DFT results

| Compound | Case | Theory | Remark | Log10 of the equilibrium fractional coverage by the intact molecule, ignoring reactions (250 °C) |
|---|---|---|---|---|
| a-SiO2 (4.1 OH/nm²) | HfCl4 adsorbed on a full inhibitor layer of (dimethylamino)trimethylsilane (bound by SiMe3(NMe2) + H* → SiC3H9* + C2H7N; 2.8 per nm²), less one molecule per cell,, surface cell area 1.45 nm², p = 10 Pa | transition-state theory on optB88-vdW//r²SCAN+rVV10 | not checked against measurements; one patch of a glass that a learned potential made; the slab has a lower form; with estimated vibrations | -4.0 |